Calculated properties

When the As_Pd⁰ defect (10-fold site) in trigonal calcium palladium arsenide (Ca₂Pd₆As₃) [P31m, #157] (33-atom cell, from the pure elements) is calculated with PBEsol, the ΔEf is 0.4 eV.
We ran r²SCAN+SOC on a neutral Ca-on-Ga antisite (site 2 of 3) in Ca2Pt3InGa4 [P-4m2] (30-atom cell, from the pure elements) (remark: doubtful: it includes the strain energy of another functional's geometry) and found that its ΔEf is 0.8 eV.
We ran r²SCAN on the Ge_Ni⁰ defect (next to 6 Ga, 1 Ge and 6 Ni) in rhombohedral nickel gallium germanide (Ni₄Ga₃Ge) [R3, #146] (32-atom cell, from the pure elements) and found that its ΔEf is 3.1 eV.
We ran PBEsol on the Hᵢ⁰ defect in tetragonal intermetallic BaAu₂Ga₂ [I4/mmm, #139] (25-atom cell, from the pure elements) and found that its ΔEf is -0.1 eV.
When the V_Cs⁰ defect in tetragonal cesium nickel chloride (Cs₂NiCl₅) [I4mm, #107] (32-atom cell, from the pure elements) is calculated with HSE06 (remark: doubtful: it includes the strain energy of another functional's geometry), the ΔEf is 6.0 eV.
We ran vdW-DF-C09 on the V_Si⁰ defect in tetragonal barium iridium tin silicide (Ba₂Ir₂SnSi) [P4mm, #99] (24-atom cell, from the pure elements) (remark: doubtful: it includes the strain energy of another functional's geometry) and found that its ΔEf is 4.1 eV.
We ran PET-OMAD-S (machine-learned potential) on the Hg_Pb⁰ defect (site 2 of 2) in triclinic lead tin mercury sulfide (Pb₂Sn₃HgS₆) [P1, #1] (36-atom cell, from the pure elements) and found that its ΔEf is 0.8 eV.
When a neutral Ga vacancy (site 5 of 5) in Ga5Al2P7 [R3m] (42-atom cell, from the pure elements) is calculated with r²SCAN, the ΔEf is 4.9 eV.
When the V_Sn⁰ defect (next to 6 S) in a sheet of PtSn₂S₅Se (27-atom cell, from the pure elements) is calculated with MACE-MPA-0+D3(BJ) (machine-learned potential), the ΔEf is 4.2 eV.
When the B_Al⁰ defect in tetragonal niobium aluminum boride (Nb₄AlB) [P4/mcc, #124] (24-atom cell, from the pure elements) is calculated with HSE06 (remark: doubtful: it includes the strain energy of another functional's geometry), the ΔEf is 0.6 eV.
When the Zn_Mg⁰ defect (site 4 of 4) in trigonal magnesium cadmium zinc oxide (Mg₄CdZn₃O₈) [P3m1, #156] (48-atom cell, from the pure elements) is calculated with HSE06 (remark: doubtful: it includes the strain energy of another functional's geometry), the ΔEf is 2.3 eV.
When the V_Sb⁰ defect (next to 4 Ga) in tetragonal gallium aluminum antimonide (GaAlSb₂) [P4̄m2, #115] (48-atom cell, from the pure elements) is calculated with HSE06 (remark: doubtful: it includes the strain energy of another functional's geometry), the ΔEf is 3.5 eV.
We ran HSE06 on the V_Ru⁰ defect in rhombohedral lanthanum ruthenium silicide (La₂RuSi) [R3m, #160] (28-atom cell, from the pure elements) (remark: doubtful: it includes the strain energy of another functional's geometry) and found that its ΔEf is 1.8 eV.
We ran LDA on the V_Bi⁰ defect in tetragonal intermetallic Li₂MgCdBi₂ [P4̄m2, #115] (24-atom cell, from the pure elements) (remark: doubtful: it includes the strain energy of another functional's geometry) and found that its ΔEf is 2.4 eV.
When the V_Au⁰ defect in orthorhombic intermetallic CaAu [Cmcm, #63] (24-atom cell, Au-rich) is calculated with PET-OMat-S (machine-learned potential), the ΔEf is 1.5 eV.
We ran r²SCAN on a neutral Se vacancy (4-fold site) in ScZr4Se8 [R-3m] (26-atom cell, from the pure elements) and found that its ΔEf is 4.0 eV.
When a neutral Cu-on-Ga antisite in LaCuZnGa2 [I-4m2] (25-atom cell, from the pure elements) is calculated with r²SCAN, the ΔEf is 1.1 eV.
When the Pd_Ga⁰ defect (site 3 of 3) in tetragonal intermetallic Ca₂Pd₃AuGa₄ [P4̄m2, #115] (30-atom cell, from the pure elements) is calculated with r²SCAN+SOC (remark: doubtful: it includes the strain energy of another functional's geometry), the ΔEf is 0.6 eV.
When the Hᵢ⁰ defect in tetragonal intermetallic Ta₃Mo₂ [I4/mmm, #139] (25-atom cell, Mo-rich) is calculated with BLYP (remark: doubtful: it includes the strain energy of another functional's geometry), the ΔEf is -0.1 eV.
When the V_Br⁰ defect (next to 2 Ca and 1 Hg) in monoclinic calcium mercury bromide (Ca₂HgBr₆) [C2/m, #12] (27-atom cell, from the pure elements) is calculated with SOGGA (remark: doubtful: it includes the strain energy of another functional's geometry), the ΔEf is 2.5 eV.
We ran r²SCAN+rVV10 on a neutral Al-on-Ni antisite (next to 8 Al, 5 Ni and 1 Ru) in Ru2CoNi3Al6 [P4mm] (48-atom cell, from the pure elements) and found that its ΔEf is 1.6 eV.
We ran PBEsol on the Sb_Sn⁰ defect in tetragonal strontium tin antimonide (Sr₂SnSb₂) [P4/mbm, #127] (30-atom cell, from the pure elements) and found that its ΔEf is 0.0 eV.
When the Br_N⁰ defect in orthorhombic Li₅NBr₂ [Immm, #71] (40-atom cell, from the pure elements) is calculated with SevenNet-0+D3(BJ) (machine-learned potential), the ΔEf is 0.5 eV.
We ran r²SCAN on the Au_Rh⁰ defect (site 1 of 2) in tetragonal intermetallic Y₄Rh₃Au [P4/mmm, #123] (32-atom cell, from the pure elements) and found that its ΔEf is 0.0 eV.
We ran r²SCAN on the Fᵢ⁰ defect in monoclinic Ag₂TeS [Pc, #7] (32-atom cell, from the pure elements) (remark: doubtful: it includes the strain energy of another functional's geometry) and found that its ΔEf is -1.2 eV.
When a neutral Fe vacancy (11-fold site) in Fe3GeTe2 [P63/mmc] (36-atom cell, from the pure elements) is calculated with rVV10, the ΔEf is 0.2 eV.
We ran r²SCAN on the Hg_Zn⁰ defect (site 2 of 6) in rhombohedral mercury zinc sulfide (HgZn₃S₄) [R3m, #160] (48-atom cell, from the pure elements) and found that its ΔEf is 1.6 eV.
When the Heᵢ⁰ defect in orthorhombic Bi₂O₃ (bismuth oxide) [Pbcn, #60] (40-atom cell, Bi-rich) is calculated with PBEsol, the ΔEf is 0.8 eV.
We ran r²SCAN+rVV10 on the Teᵢ⁰ defect in trigonal hafnium zirconium tantalum telluride (HfZrTa₂Te₈) [P3̄m1, #164] (36-atom cell, from the pure elements) (remark: doubtful: the cells may differ in a second way, such as a distortion that only some of them made, so their differences needn't come from the stated change) and found that its ΔEf is 1.7 eV.
We ran PBEsol on the Pd_Al⁰ defect (13-fold site) in monoclinic intermetallic Pd₅Al₆ [C2/m, #12] (33-atom cell, Al-rich) and found that its ΔEf is 2.5 eV.
We ran PBEsol on the Xeᵢ⁰ defect in hexagonal intermetallic Yb₂Sn [P6₃/mmc, #194] (36-atom cell, Sn-rich) and found that its ΔEf is 4.2 eV.
When the Sb_Sc⁰ defect (next to 6 Sb) in trigonal Sc₃Sb₂S [P3̄m1, #164] (24-atom cell, from the pure elements) is calculated with r²SCAN, the ΔEf is 3.6 eV.